Simulation summary

crystal & symmetry & system & theory & remark & result & expt. \\
\hline
EuRh$_{2}$Ge$_{2}$(100) & I4/mmm & 8.2 Å film & PBEsol & - & surface energy 1.6 J/m² & - \\
Y$_{5}$SbBi$_{4}$ & Immm & - & r2SCAN+SOC & - & density of states within about 0.4 eV of the Fermi level 0.159 states/eV per atom & - \\
NaIBr3 & P-1 & (001) surface, 16.1 Å film & WC & doubtful: it includes the strain energy of another functional's geometry & surface energy 0.0 J/m² & - \\
HfW2RuO8 & Cmm2 & N substituting for O (site 1 of 4), 1 in 16 & PBEsol & - & density of states within about 0.4 eV of the Fermi level 0.284 states/eV per atom & - \\
Ti3Ru2Cu & P4/mmm & neutral Ti-on-Ru antisite, 24-atom cell & r2SCAN & - & mean outward shift of the defect site's first shell of neighbours 0.025 Å; largest shift of a host atom 0.072 Å & - \\
RbFeS$_{2}$ & Immm & - & HSE06 & - & theoretical widest gap near the Fermi level 2.470 eV; theoretical gap between filled and empty levels 2.470 eV; largest spin moment on one atom 3.630 μB & RbFeS2 (C2/c): ordered moment = 1.83 μB (for Fe, moment slightly tilted from chain axis) \\
CrTiWN$_{3}$ & P3m1 & neutral vacant W site (VW), 24-atom cell, from the pure elements & PBEsol & - & defect formation energy 2.4 eV & - \\
IrPt$_{6}$Pd & P4/mmm & neutral vacant Pd site (VPd), 32-atom cell & PBEsol & - & density of states within about 0.4 eV of the Fermi level 1.446 states/eV per atom & - \\
In7Al28As12S2Sb21 & P1 & middle pair & rev-vdW-DF2 & doubtful: it includes the strain energy of another functional's geometry & interaction energy of the pair (negative for attraction) 0.192 eV & - \\
Cd$_{6}$S$_{5}$Se & P2/m & - & r2SCAN & - & lattice constant a 6.730 Å; lattice constant b 3.885 Å; lattice constant c 9.515 Å & - \\
MgGa$_{8}$ & I4/mmm & - & PBEsol & - & density 6.028 g/cm³; mean distance to the nearest neighbour 2.883 Å; lattice constant a 8.945 Å; lattice constant c 4.008 Å; mean distance from Ga to its 12 nearest neighbours 2.931 Å & - \\
AuCu(100) & I4$_{1}$/amd & 11.3 Å film & r2SCAN & doubtful & density of states within about 0.2 eV of the Fermi level 0.327 states/eV per atom & - \\
PtSe$_{2}$Br$_{2}$ & - & neutral vacant Se site (VSe) in a sheet, 20-atom cell, from the pure elements & r2SCAN & - & defect formation energy 2.1 eV & - \\
Nb$_{2}$Co$_{2}$GaSb & I$\bar{4}$2d & - & r2SCAN & - & lattice constant a 5.817 Å; lattice constant c 11.60 Å; density 8.378 g/cm³; mean distance to the nearest neighbour 2.481 Å; shortest distance between two atoms 2.463 Å & - \\
Co$_{5}$Cu$_{2}$ & R$\bar{3}$m & Ag substituting for Cu (AgCu), 12.5% Ag & r2SCAN & - & density of states within about 0.4 eV of the Fermi level 0.706 states/eV per atom; spin polarisation near the Fermi level -59.92 %; net spin moment of the cell 35.67 μB; largest spin moment on one atom 1.905 μB & - \\
TaSiTe & P4/nmm & sheet, 3 layers & LDA & - & work function 4.5 eV & - \\
TaNbMoAl$_{9}$ & Fmm2 & Fe substituting for Al (FeAl) (next to 8 Al, 2 Nb and 2 Ta), 1 in 27 & PBEsol & - & density of states within about 0.4 eV of the Fermi level 0.292 states/eV per atom; spin polarisation near the Fermi level -32.38 %; net spin moment of the cell 2.285 μB; largest spin moment on one atom 1.926 μB & - \\
NbMo$_{2}$C$_{3}$ & P$\bar{6}$2c & - & SevenNet-l3i5 (machine-learned potential) & - & volume 11 Å³ per atom & - \\
SrAgCu$_{2}$(11$\bar{2}$0) & R3m & 4.3 Å film & PBEsol & - & work function 3.8 eV & - \\
Y$_{4}$AsSe$_{3}$ & Pm$\bar{3}$m & neutral Y interstitial (Y$_\text{i}$), 32-atom cell, from the pure elements & AM05 & doubtful: it includes the strain energy of another functional's geometry & defect formation energy 5.1 eV & - \\
LiSbF$_{6}$ & R$\bar{3}$ & Hg substituting for Li (HgLi), 1 in 4 & PBEsol+D3(BJ) & doubtful: it includes the strain energy of another functional's geometry & substitution energy 5.8 eV & - \\
CoAgCu$_{5}$ & R3m & - & MACE-MPA-0 (machine-learned potential) & - & bulk modulus 127 GPa & - \\
tetragonal AgGaS$_{2}$ & - & Ge substituting for S (GeS), 1 in 16 & HSE06 & - & theoretical gap between filled and empty levels 0.797 eV & - \\
Ga2SeSTe & Cc & - & DD-PBE0 & - & theoretical band gap 2.8 eV & - \\
SrCu$_{2}$O$_{3}$ & Pmmn & - & HSE03 & - & density of states within about 0.4 eV of the Fermi level 0.249 states/eV per atom & - \\
Pd$_{2}$Se$_{3}$ & Cmcm & sheet, 2 layers & HSEsol & - & theoretical smallest direct gap 1.260 eV & - \\
VH4O2Cl2 & C2/m & Br substituting for Cl, 1 in 10 & HSE06 & not the ground state; doubtful: it relaxed to a cell whose proportions differ from the given one's by over 8% & substitution energy 0.5 eV & - \\
WMoSSe$_{3}$ & P$\bar{6}$m2 & Cr substituting for Mo (CrMo), 1 in 6 & HISS & - & theoretical widest gap near the Fermi level 0.977 eV; theoretical gap between filled and empty levels 0.977 eV & - \\
Zr5TaZn4 & P4/mmm & - & r2SCAN+D3(BJ) & - & density of states within about 0.2 eV of the Fermi level 0.649 states/eV per atom & - \\
WRhPt$_{3}$Ni & Cmcm & - & PET-OMat-S (machine-learned potential) & - & shear modulus (Hill average) 80.76 GPa; Young's modulus (Hill average) 218.2 GPa; Poisson's ratio (Hill average) 0.351; longitudinal speed of sound in a polycrystal 4.475 km/s; transverse speed of sound in a polycrystal 2.144 km/s; elastic Debye temperature 293.3 K & - \\
Nb6MoRu & I4/mmm & - & r2SCAN & - & density of states within about 0.2 eV of the Fermi level 0.620 states/eV per atom & - \\
Zr$_{4}$TaN$_{4}$(001) & I4/m & 6.9 Å film & r2SCAN & - & theoretical band gap 0.0 eV & - \\